Calculated properties

a-InGaZnO₄ (cooling rate 3 K/ps), O atom (bonded to 2 In and 1 Zn; 3.86 Å from the defect) at an O vacancy holding one H (charge -1; as H on metal; the missing O was bonded to 2 Ga and 1 Zn; nearest metals Ga at 1.6 Å, Zn at 1.7 Å, Ga at 2.1 Å, Ga at 3.1 Å and Zn at 3.5 Å) by r2SCAN (remark: such values missed their lab check; a learned potential made the glass; it may ionize in a larger cell; metals trap two of the electrons, and in HSE06 such forms are almost never as stable as charge +1) => C_Q(¹⁷O) 5.52 MHz, electric field gradient asymmetry parameter 0.24